formula & space group & case & theory & result \\
\hline
HfMoTe$_{4}$ & - & two-dimensional crystal & DFT-PBE & vacuum work function 5.18 eV \\
K2AgMnF6 & Fm-3m & - & DFT (LDA) & density of states within about 0.2 eV of the Fermi energy 0.199 states/eV per atom; spin polarisation of the electronic states near the Fermi level 100 %; largest on-site spin moment 3.704 Bohr magnetons \\
tetragonal Gd$_{2}$CuO$_{4}$ (gadolinium cuprate) & No. 139 & - & DFT-PBEsol & net spin moment 1.99 Bohr magnetons per atom \\
WMoS$_{2}$Se$_{2}$ & - & two-dimensional crystal, in-plane strain: +0.75%, biaxial & DFT-PBEsol & avg. NN distance r$_{NN}$ 2.439 Å; vertical height h between the lowest and highest atoms 3.349 Å; d$_{min}$(W–first shell) 2.405 Å; distance from tungsten to the furthest atom in its first coordination sphere 2.524 Å \\